First-principles data

With HSE06 hybrid DFT, we obtain for Hg vacancy in wurtzite-stannite Cu2HgGeS4 (Pmn21) (remark: further charges may be stable) a transition level above valence band (0/-1) of 0.05 eV, a transition level below conduction band (0/-1) of 1.13 eV, a transition level above valence band (-1/-2) of 0.20 eV and a transition level below conduction band (-1/-2) of 0.99 eV. With r2SCAN meta-GGA, we obtain for the Cr2P5O16(001) surface (P2/c) (O-terminated, with O and P beneath, from the bulk band edges) an ionization energy of 8.30 eV. Calculations on the Vac_{Ba} defect in BaTiO3 (C2221) (on the 8c site with fractional coordinates (0.01, 0.33, 0.1)) with r2SCAN with HSE06 band edges yield an emission width at 300 K (electron capture at charge +3) of 0.81 eV. With r2SCAN meta-GGA, we obtain for the URhIn(11-21) surface (P-62m) (RhIn-terminated, with U beneath and, on the other side, terminated by 2 Rh, with 2 U beneath) a mean surface energy of 1.14 J/m² and a mean tensile surface stress averaged over directions of 1.0 N/m. With r2SCAN+rVV10 with HSE06 band edges, we obtain for the H_{i} defect in GaSe (C2/m) (at the allowed chemical potentials that minimize its formation energy) a formation energy with Fermi level at valence band top (charge +1) of 0.51 eV, a formation energy with Fermi level at valence band top (charge 0) of 2.30 eV and a formation energy with Fermi level at valence band top (charge -1) of 3.10 eV. With r2SCAN meta-GGA, we obtain for the HfNiPtCu(101) surface (I-4m2) (Cu-terminated, with Pt beneath) a work function of 4.61 eV. Calculations on Mg vacancy in MgZnSe2 (I-42d) with HSE06 hybrid DFT (remark: further charges may be stable) yield a transition level above valence band (+2/0) of 0.69 eV, a transition level below conduction band (+2/0) of 2.37 eV, a transition level above valence band (0/-1) of 1.11 eV, a transition level below conduction band (0/-1) of 1.95 eV, a transition level above valence band (-1/-2) of 1.18 eV and a transition level below conduction band (-1/-2) of 1.88 eV. With HSE06 hybrid DFT, we obtain for the (110) surface of Ho2O3 (Ia-3) (ending in Ho over Ho3O6, from the bulk band edges) (remark: 4f levels left out) an ionization energy of 5.84 eV.